Calculations on an In atom (bonded to 5 O; 3.45 Å from the defect) at an O vacancy with one H 2.1 Å away (charge -1; as H on metal; the missing O was bonded to 1 In and 2 Ga; the metals nearest to the vacant site are Ga at 1.4 Å, In at 1.7 Å, Ga at 2.5 Å, Ga at 3.4 Å and Ga at 3.4 Å) in amorphous In-Ga oxide (In:Ga = 1:1) with LAK on r2SCAN geometries (remark: such values missed their lab check, which had only other elements; a learned potential made the glass; the structure isn't a minimum in HSE06; metals trap two of the electrons, and in HSE06 such forms are almost never as stable as charge +1) yield a ¹¹⁵In quadrupolar coupling constant C_Q of -228 MHz.

With optB88-vdW//rev-vdW-DF2, we obtain for the surface reaction NbF$_{5}$_ad → NbF$_{4}$_ad + F_ad on Si-terminated NbSi$_{2}$(10-12) in the presence of 7.8 coadsorbed Cl per nm² (1.53 nm² surface supercell) (remark: the same calculation in rev-vdW-DF2 missed its lab check on clean surfaces' barriers; the layer has a lower arrangement that the search missed; the surface itself rearranges; counts from the reactant's rearranged layer; it binds differently on the clean surface) a change in transition-state energy from the clean surface, with both energies relative to the gas of 0.70 eV.

Calculations on the aqueous cleavage of the Ti-O bond of Ti(OH)3-OTi(OH)3 (a cluster model of TiO2) by H3PO4 (2 further explicit waters, etchant at 1 mol/L, a path on which the metal first binds the new group) with LC-ωPBE-D3(BJ)/SMD//B3LYP-D4 (remark: this method missed its lab check; includes the metal's uptake of water; the metal may hold too few waters; forms with a further bridge, which can be much lower, were left out) yield a ΔG(separated reactants → reactant complex) at 25 °C of -21.7 kJ mol⁻¹, a ΔG‡(TS1) vs. separated reactants (Ti–O formation, 25 °C) of -19.4 kJ mol⁻¹, a Gibbs free energy of the intermediate (bond intact, new non-water ligand on the metal) relative to the separated reactants at 25 °C of -42.3 kJ mol⁻¹, a Gibbs energy at 25 °C of the second transition state, where the titanium–oxygen bond breaks, referenced to infinitely separated reactants of 8.1 kJ mol⁻¹ and a ΔG$_{PC}$ relative to isolated reactants (T = 25 °C) of -13.4 kJ mol⁻¹.

With harmonic transition-state theory on optB88-vdW//rev-vdW-DF2, we obtain for the reaction Al(CH3)2* → Al(CH3)* + CH3* on Al-terminated D023-ZrAl3(110) (remark: the same calculation in rev-vdW-DF2 missed its lab check on barriers) a log10 of the forward rate constant in s⁻¹ at 200 °C of 12.7, a log10 of the forward rate constant in s⁻¹ at 300 °C of 12.7, a log10 of the forward rate constant in s⁻¹ at 400 °C of 12.7 and a log10 k$_{b}$ (s⁻¹ per site, unit coverages) at 300 °C of 10.8.

Calculations on the gas-phase conversion of SiH$_{3}$N(CH$_{3}$)$_{2}$ to SiH$_{2}$BrN(CH$_{3}$)$_{2}$ via protonolysis by HBr with release of H$_{2}$ with CCSD(T)//ωB97X-D3(BJ) (remark: the same calculation in ωB97M-V missed its lab check on activation energies; its basis overbinds saddles with such heavy atoms, so the barrier is probably too low) yield an enthalpy of activation at 298 K (singlet pathway, from separated reactants) of 109.8 kJ mol⁻¹.

With r2SCAN, we obtain for ZnSe (F-43m) with a substitutional bromine concentration of 1.4×10²¹ cm⁻³ (6.25% of the selenium sublattice) (periodically doped with neutral impurities, r2SCAN cell parameters from before doping, excluding SOC) (remark: the same calculation in HSE06 missed its lab check; the sampled k-points may miss some valleys) an upward shift of the absorption onset energy (pristine host, same electron density, uniform neutralising background) of 1.451 eV, a conductivity effective mass of the undoped host with an equal electron concentration in jellium of 0.407 m₀ and a bare free-carrier plasmon energy of the impurity-free host with the same number of added electrons in jellium of 2.16 eV.

With HSE06, we obtain for a Si atom (bonded to 3 O at 1.60 to 1.65 Å and 1 Si at 2.39 Å; 1.3 Å from the defect's centre; 6.2 Å into the amorphous HfSiO4 from the interface) at an O vacancy (charge 0; 5.7 Å into the amorphous HfSiO4 from the interface) in a stack of HfSiO4 on Si(001) (remark: one small model of the interface) a ground-state Si partial charge from intrinsic atomic orbitals of 1.31 e.

With optB86b-vdW on r2SCAN geometries, we obtain for vacancy-mediated Cr diffusion in IrO$_{2}$ (P4$_{2}$/mnm) (substituting for Ir, as a complex with a vacant Ir site) (remark: not checked against measurements) an E$_{b}$(solute–vacancy), with E$_{b}$ > 0 for attraction of 0.00 eV.

With PBE0-D3(BJ)//ωB97X-D3(BJ), we obtain for an intermediate of the gas-phase ligand exchange Rh(EtCp)(cod) + AlH3 → RhH(cod) + AlH2(EtCp) (singlet, with both the old and the new bonds; cod: 1,5-cyclooctadiene) (remark: not checked against measurements) a relative enthalpy at 298 K (vs. separated reactants) of -66.1 kJ mol⁻¹.

Calculations on the point defect Co$_{Si}$ in zinc-blende SiGe (an ordered alloy, charge -1, spin 1, about Cs symmetry, nucleus: Co with 4 Ge at 2.36 to 2.41 Å, part of the defect and with the most spin) with DD-PBE0 on HSE06 geometries yield an atomic spin population (Voronoi partitioning) of 1.766 electrons.

With PBEsol, we obtain for S diffusion along the coincidence interface of Ir(111) with bcc Ta(110) (heterointerface cell of 6:5 surface cells at 19.5°, Ta lattice strained to fit by 0.8% and -1.3%) (remark: the same calculation in r2SCAN missed its lab check; an idealized interface) a relative energy of substitutional S, referenced to the most stable S state there of 0.19 eV.

With RPBE on r2SCAN geometries, we obtain for the recoil ejection of Si(OH) from the surface of α-quartz SiO2(10-10) with 7.6 vicinal silanols per nm² (kick along the outward normal to the group Si(OH) as a whole, which has 3 Si-O bonds to the surface and whose Si lies 1.35 Å below the highest atom, 1.31 nm² cell at 0 K) (remark: not checked against measurements) a frozen-fragment dissociation energy for loss of neutral Si(OH) of 14.86 eV.